crystal	space group	case	theory	remark	result	measured
TlNiGaF6(11-20) surface	P312	slab thickness = 7.8 Å	DFT-HSE06	-	mean distance to the closest neighbouring atom 1.942 Å; distance between the top and bottom atomic planes of the slab 7.630 Å; shortest nearest-neighbor distance 1.774 Å	-
KBr3	R-3m	Cl substituting for Br (2-fold site), 1 in 24	DFT (LDA)	-	substitutional energy 0.21 eV	-
tetragonal YC2	-	Hf-on-Y substitution (Hf_Y), 1 in every 8 substituted	DFT (LDA)	-	DOS within ~0.4 eV of E_F 0.269 states/eV per atom	-
HfO2(010) surface	C2/m	slab thickness = 11.8 Å	DFT-HSE06	-	computed E_g (direct) 5.450 eV	bulk HfO2 (phase not stated): smallest direct gap = 5.9 eV
Ga4AlIn3As6Sb2	Cm	-	DFT-r2SCAN	doubtful: the gap is so narrow that the bands may be inverted	reciprocal of the direction-averaged inverse hole effective mass 0.175 m_0	-
ScO(11-20) surface	R-3m	slab thickness = 8.2 Å	DFT-r2SCAN	-	mean distance to the closest neighbouring atom 2.030 Å; distance between the top and bottom atomic planes of the slab 6.584 Å; shortest nearest-neighbor distance 1.995 Å	-
MgCu3Zn2	P63/mmc	-	DFT-r2SCAN	-	V/N 13.6 Å³ per atom	-
Ni6Zn2N	-	(111) film, about 12 Å thick (on the ordered crystal's own axes)	DFT-r2SCAN	-	DOS within ~0.2 eV of E_F 0.445 states/eV per atom	-
ZrAgAl	Cmcm	(001) surface, 10.8 Å film	HISS	-	DOS within ~0.2 eV of E_F 0.392 states/eV per atom	-
SrGe2I6	C2/m	-	HLE16	-	effective mass of electrons 0.76 m_0	-
SrHOBr	P63mc	(11-20) surface, 10.4 Å film	r²SCAN+D3(BJ)	-	CBM depth below vacuum 1.34 eV	-
Al2PSb	I-42d	As substituting for Sb, 1 in 16	RS-DDH	-	computed widest gap in the density of states around E_F 1.798 eV; computed HOMO-LUMO gap 1.798 eV	-
SrMg2Rh	Cmcm	In substituting for Mg, 1 in 16	DFT-PBEsol	-	substitutional energy -0.52 eV	-
CdC2N2S2	C2/c	-	DFT-r2SCAN	-	compression modulus 16 GPa	-
NaAlPH	P63mc	neutral P vacancy (V_P), 72 atoms per supercell	DFT-r2SCAN	doubtful	net spin magnetisation per cell 0.500 μB; max. atomic spin moment m_s 0.014 μB	-
Zr2PdGa	P4/mmm	(110) surface, 10.7 Å film	DFT-r2SCAN	-	mean distance to the closest neighbouring atom 2.851 Å; distance between the top and bottom atomic planes of the slab 8.722 Å; shortest nearest-neighbor distance 2.797 Å	-
RhCo2Pt	I-4m2	-	DFT-HSE06	-	computed E_g 0.00 eV	-
KNaTa2O6	Amm2	-	DFT (LDA)	-	computed widest gap in the density of states around E_F 2.162 eV; computed HOMO-LUMO gap 2.162 eV	-
Ti2WGe2	P4/mbm	neutral H interstitial, 30-atom cell, from the pure elements	r²SCAN+SOC	doubtful: it includes the strain energy of another functional's geometry	ΔE_f -0.29 eV	-
Ti8In(100) surface	I4/mmm	slab thickness = 17.7 Å	DFT-PBEsol	-	computed E_g 0.00 eV	-
Chevrel-phase Mo3S4	-	F-on-S substitution (F_S) (4-fold site), 1 in every 16 substituted	DFT-HSE06	-	computed widest gap in the density of states around E_F 0.659 eV; computed HOMO-LUMO gap 0.000 eV	undoped Mo3S4 (Mo6PbS8 type, R-3): band gap = 0 eV (a metal, no gap)
AlGa3Ti2O10	Cm	-	MACE-MPA-0 (machine-learned potential)	-	E_f -2.61 eV per atom	-
CdAs2	I4122	Cl-on-As substitution (Cl_As), 1 in every 16 substituted	DFT-r2SCAN	-	a-axis lattice constant 7.986 Å; lattice constant c 4.709 Å; average nearest-neighbor distance at the 4-coordinate dopant site 3.054 Å; change in cell volume per atom -1.612 %	-
Y4Zn3Sn	R-3m	Ca-on-Y substitution (Ca_Y) (next to 1 Sn, 6 Y and 7 Zn), 1 in every 16 substituted	PET-OMat-S (machine-learned potential)	-	substitutional energy 0.33 eV	-